Crystal	Symmetry	Case	Functional	Remark	Result
gas-phase dissociation dmae → CH2NMe2 + HCHO	-	parent molecule: 2-dimethylaminoethoxyl radical	ωB97M-V//ωB97X-D3(BJ)	not checked against measurements	bond dissociation energy at 0 K 0.18 eV
hydroxylated (001) surface of monoclinic ZrO2 with 7.5 bridging OH groups per nm²	-	Cl atom (in Cl3Hf; bonded to Hf, and to Zr of the surface; accepting an H bond from O) of the adsorbed product of the step O-H* + HfCl4 → O-HfCl3* + HCl, θ = 0.93 nm⁻²	PBEsol ΔSCF on r²SCAN+rVV10 geometries	its lab check passed, but had no case like this; the product may have lower forms	BE(Cl 2p3/2) relative to E_vac of the surface prior to adsorption (single-line experimental calibration) 204.00 eV
underdense amorphous InGaZnO4 of density 4.75 g/cm³	-	In atom (bonded to 5 O; 2.81 Å from the defect) at interstitial H (charge -1; as a hydroxyl; nearest metals Zn at 2.4 Å, Zn at 2.4 Å, Zn at 2.5 Å, Zn at 2.5 Å and Ga at 2.6 Å)	r2SCAN meta-GGA	not checked against measurements; a learned potential made the glass; it may ionize in a larger cell; metals trap two of the electrons, and in HSE06 such forms are almost never as stable as charge +1; without the cell's charged background, about 0.2 eV higher per unit of positive charge; with the core hole its sign may differ	initial-state In 1s core-level binding energy shift relative to the In average in the defect-free film -0.41 eV; change in the atom's initial-state In 1s binding energy on introducing the defect -0.12 eV
ring opening of adsorbed cyclo[CH(O)CHCHCHCH] to CHCHCHCH(CH)O* on Mo(111)	-	-	r²SCAN+rVV10//rev-vdW-DF2	not checked against measurements	reaction energy with each species adsorbed separately -0.23 eV
SiH2 on clean Ru(0001)	-	molecularly adsorbed at 0.99 per nm²	r²SCAN+rVV10	this method missed its lab check; partly dissociated, with a bond stretched by over 18%; at best metastable, as a reacted form is lower in r2SCAN+rVV10	E_ads (negative for stable adsorption) -5.06 eV
an O vacancy in a stack of amorphous SiO2 between Ru(0001) electrodes with 1.1 more O per nm²	-	8.3 Å from the electrode's outer plane at interface 1, in the amorphous SiO2, at a site bonded to 2 Si, 10.5×10¹³ per cm²	LAK	one site in one model; not checked against measurements	formation energy at the Fermi energy of the electrode, using the O2 molecule as the chemical potential reference 5.56 eV; scavenging energy for moving this site's O to an interstitial site inside the electrode (negative = favourable) 6.42 eV; ΔE(O: this site → nearer interface), negative if favorable 2.49 eV
bare Cu(111) surface	-	reaction HfCl4 → HfCl3* + Cl* at a full inhibitor layer of pyrrole (bound by pyrrole → C4H4N* + ½ H2; 4.0 per nm²), 1.48 nm² supercell, gas pressure 10 Pa	transition-state theory on rev-vdW-DF2//r²SCAN+rVV10	not checked against measurements; an unconfirmed saddle; the inhibitors move aside, over an unknown barrier; the product can fall back, so it assumes a further step that takes 1 s; with estimated vibrations	log10 of the net rate per site in s⁻¹ at 150 °C, for this reaction in the absence of competing ones -3.8; log10 of the net rate per site in s⁻¹ at 250 °C, for this reaction in the absence of competing ones -5.4; log10 of the net rate per site in s⁻¹ at 350 °C, for this reaction in the absence of competing ones -6.5
hydroxylated (-111) surface of monoclinic HfO2 with 2.3 terminal and 2.3 bridging OH groups per nm²	-	O atom (bonded to C, and to Hf of the surface) of intact adsorbed CF3COOH, θ = 0.76 nm⁻²	r²SCAN ΔSCF on r²SCAN+rVV10 geometries	not checked against measurements; at best metastable, as a reacted form is lower; a bond of the surface opens	O 1s XPS chemical shift referenced to the O atom bonded to C in the free CF3COOH molecule -3.15 eV; O 1s binding-energy shift excluding final-state relaxation, relative to O bound to C in gaseous CF3COOH -1.22 eV; screening contribution to the O 1s binding energy shift with respect to O bound to C in gaseous CF3COOH -1.93 eV
Pca2₁ HfO2 with 6.25% Ce on the cation sites	-	(001) film, -1% biaxial strain, Hf30Ce2O64 SQS cell, homogeneous polarization switching via Pbcm with O crossing the cation planes	DFT-LDA	the same calculation in r2SCAN+rVV10 missed its lab check; real films switch at far lower fields	Ec,int from the path's maximum slope, forward direction 21.3 MV/cm; intrinsic coercive field from max. dE/dP along the path, backward switching 20.7 MV/cm
tantalum	Im-3m, cubic	free-standing [100] NW (diameter 0.65 nm), 6 atoms per period	PBEsol + non-self-consistent spin-orbit coupling on rescaled r²SCAN geometries	-	N(EF) 1.51 states/(eV atom)
gas-phase reaction AlH2(OiPr) → AlH(OiPr) + H	-	-	a collision-limit estimate on ωB97M-V//PBE0-D3(BJ)	not checked against measurements	upper-bound log10 k(p→∞) at 200 °C, with k in s⁻¹ -23.0; upper-bound log10 k(p→∞) at 300 °C, with k in s⁻¹ -16.1; upper-bound log10 k(p→∞) at 400 °C, with k in s⁻¹ -11.2
Al	Fm-3m	Ru-Ru pair (Ru on Al's site), 108-site supercell, 3.12 Å apart, on lattice sites 2.82 Å apart, sharing 4 host neighbours	r2SCAN meta-GGA	-	relaxation volume change ΔV_rel on pairing 3.3 Å^3; max. displacement of a matrix atom 0.20 Å; q_Bader(Ru) -3.45 e; nearest Ru–Al separation 2.65 Å; off-center displacement of Ru 0.15 Å
Si(100)-(2×1), with one H on each dimer atom	-	B2H6 adsorbed, 1.18 nm² cell	rev-vdW-DF2//r²SCAN+rVV10	not checked against measurements	energy change on adsorption of the intact molecule (negative if bound) -0.20 eV
gas-phase DEA pathway of NbO(OH)2 with NbO(OH)⁻ as the ionic fragment and OH as the neutral fragment	-	-	PBE0-D3(BJ)//ωB97X-D3(BJ)	not checked against measurements; a ground state's spin is unsure	thermochemical reaction threshold ΔE(0 K) 4.10 eV
methylated amorphous SiO2 (a model of SiOCH), with 2.8 Si-CH3 and 1.4 OH per nm², carrying the product of C-H* + RuO4 → C-(RuO4·H)*	-	reaction RuO2(OH)(μ-O)* + H2 → RuHO(OH)2(μ-O)*, 1.45 nm² cell, gas at 10 Pa	transition-state theory on HSE06-D3(BJ)//r²SCAN+rVV10	not checked against measurements; one patch of a glass that a learned potential made; the product can fall back, so it assumes a further step that takes 1 s; the slab may have a lower form	log10 of the net rate per site in s⁻¹ at 150 °C, for this reaction in the absence of competing ones -11.8; log10 of the net rate per site in s⁻¹ at 250 °C, for this reaction in the absence of competing ones -9.0; log10 of the net rate per site in s⁻¹ at 350 °C, for this reaction in the absence of competing ones -7.2; log10 of the net rate per site in s⁻¹ at 450 °C, for this reaction in the absence of competing ones -5.9
ZrH⁺ + O + 2e⁻ channel in electron ionization of gaseous Zr(O)H	-	-	ωB97M-V//ωB97X-D3(BJ)	not checked against measurements; unsure, as CCSD(T) disagrees	thermochemical reaction threshold ΔE(0 K) 14.29 eV
amorphous TiO2	-	reaction Ti-O + NH3 → Ti-NH2 + H-O of one molecule with one Ti-O bond, at one 1.78 Å bond picked for a low transition state, with the attacked Ti bonded to 5 O, and the leaving O to 2 Ti at an angle of 131° to the bond	transition-state theory on r²SCAN+rVV10	not checked against measurements; a learned potential made the glass; other bonds change too; the search is unsure in glasses with a metal; the attacked bond doesn't fully break; no tunnelling or back reaction	log10 of the rate constant in s⁻¹ from the pre-reaction complex at 400 °C 5.4; log10 of the reaction rate per bond in s⁻¹ at 400 °C, in equilibrium with the gas at 1 bar 1.0; log10 of the rate constant in s⁻¹ from the pre-reaction complex at 900 °C 8.5; log10 of the reaction rate per bond in s⁻¹ at 900 °C, in equilibrium with the gas at 1 bar 2.6
W occupying a single Al vacancy 2.7 Å below the γ-TiAl(110) surface with Al termination	-	orientation given in four-atom-cell notation	r²SCAN+rVV10 on rescaled rev-vdW-DF2 geometries	the same calculation in rev-vdW-DF2 missed its lab check on pure metals; the slab may have a lower magnetic state	substitution energy of W for Al relative to bulk W and bulk Al 1.18 eV; seg. energy (ref. like site at depth 5.5 Å, negative favors this site) 0.08 eV
aqueous cleavage of the As-O bond of As(OH)2-OAs(OH)2 (a cluster model of the native oxide of a III-V compound of As) by H3PO4	-	with 3 extra water molecules treated explicitly, 1 mol L⁻¹ etchant, direct pathway involving no adduct	PBE0-D3(BJ)/SMD//B3LYP-D4	this method missed its lab check; the change with temperature is unreliable	log10 of the per-bond transition state theory rate in s⁻¹ at 80 °C in 1 M etchant 2.6; log10 of the per-bond transition state theory rate in s⁻¹ at 160 °C in 1 M etchant 3.0
gas-phase ligand-exchange intermediate (reactants InCl3 + BH3, products InHCl2 + BH2Cl)	-	2S+1 = 1, both reactant-side and product-side bonds present	ωB97X-D3(BJ)	-	r(B–Cl) for the bond made in the reaction 2.01 Å; Mayer bond order of the B–Cl bond formed in the reaction 0.73
CH3C(CH2)NCHC* → CH2C(CH2)NCHC* + H* on the Si-terminated NiSi2(111) surface	-	-	optB88-vdW//rev-vdW-DF2	not checked against measurements	reaction energy with each species adsorbed separately -0.26 eV
gas-phase dissociative electron attachment e⁻ + SnMe(OH)3 → SnMe(OH)2⁻ + OH	-	-	CCSD(T)//ωB97X-D3(BJ)	not checked against measurements	thermochemical reaction threshold ΔE(0 K) 1.68 eV
gaseous As(OEt)2⁻	-	singlet, anion of: diethoxoarsenic	ωB97X-D3(BJ)	-	ZPVE 3.816 eV
pseudomorphic Ti overlayer on Ir(100)	-	-	r²SCAN+rVV10	this method missed its lab check on wetting	differential formation energy per atom of monolayer 1, unstrained bulk metal reference (wetting if negative) -1.28 eV; layer-resolved formation energy per atom, ML 2, relative to unstrained bulk metal 0.02 eV; layer-resolved formation energy per atom, ML 3, relative to unstrained bulk metal -0.05 eV; surface energy change Δγ at 1 ML, with the film metal referenced to its bulk -2.79 J m⁻²; mean adatom binding energy in the first ML, gas-phase atom reference (positive = bound) 6.16 eV; energy cost per atom of placing the first monolayer in the second layer, with the substrate's top layer above it -0.81 eV
bare W(110) surface	-	HfI4 adsorbed on a full inhibitor layer of acetylacetone (enol) (bound by Hacac → C5H7O2* + ½ H2; 2.7 per nm²), 1.48 nm² supercell, gas pressure 10 Pa	transition-state theory on optB88-vdW//r²SCAN+rVV10	not checked against measurements; with estimated vibrations	log₁₀ of the equilibrium fractional surface coverage of the undissociated molecule at 250 °C, reactions excluded -8.4
decomposition SiFI* → SiI* + F* over Si-terminated IrSi(011), indexed with b < a < c	-	-	harmonic transition-state theory on RPBE//rev-vdW-DF2	an adsorbate has partly split	base-10 logarithm of the per-site reverse rate constant in s⁻¹ at 300 °C and unit coverages 8.9
Ti_W defect 5.1 Å beneath the Si-terminated surface of tetragonal WSi2(112)	-	-	rev-vdW-DF2	this method missed its lab check on pure metals	substitution energy of Ti for W relative to bulk Ti and bulk W -0.36 eV
gaseous RuO2Br2	-	name: dibromodioxoruthenium	binary-encounter-Bethe (BEB) theory on Hartree-Fock orbitals with an ωB97M-V threshold	not checked against measurements; its ionization threshold is unsure; Hartree-Fock's electronic state may differ from DFT's	maximum total EI cross section 13.3 Å²; electron energy E_max at peak ionization cross section 78 eV
Ge	Fd-3m	Bi on Ge's site at the 30° Shockley partial, Burgers vector 1/6⟨112⟩, line along ⟨110⟩, glide plane (111), core structure: glide set, with its core atoms paired along the line, one defect per 16.1 Å of line	dielectric-dependent r²SCAN hybrid on r²SCAN geometries	the same calculation in r2SCAN missed its lab check in Si; an electronic state is unsure	defect–dislocation interaction energy at defect charge q = +1, with attraction counted as positive 0.29 eV
a parallel bilayer of SnS2 on HfS2 in AbC BcA stacking	-	sites lettered from the bottom, anions in capitals, strained to a common lattice	r²SCAN+rVV10	not checked against measurements	zone-center VBM energy with the top-side vacuum level set to zero -6.795 eV; layer-resolved VBM weight (layer 1, numbered bottom to top) 99 %; layer-resolved VBM weight (layer 2, numbered bottom to top) 1 %; conduction band edge at M with respect to the vacuum level above the slab -5.263 eV; share of the CBM partial charge density in layer 1 from the bottom 48 %; share of the CBM partial charge density in layer 2 from the bottom 52 %
gas-phase dissociative electron attachment e⁻ + pyridazine → C4H3N2 (SMILES [c]1ccnnc1) + H⁻	-	-	r²SCAN-D4//ωB97X-D3(BJ)	not checked against measurements	thermochemical reaction threshold ΔE(0 K) 3.78 eV
the gas-phase reaction Hf(OMe)3(OtBu) → Hf(OMe)2(OtBu) + OMe	-	-	ωB97M-V//PBE0-D3(BJ)	not checked against measurements	bond strength as the dissociation enthalpy at T = 298 K 483.5 kJ/mol; reaction free energy at 298 K and 1 bar 426 kJ/mol; reaction free energy at 500 K and 1 bar 384 kJ/mol; reaction free energy at 700 K and 1 bar 342 kJ/mol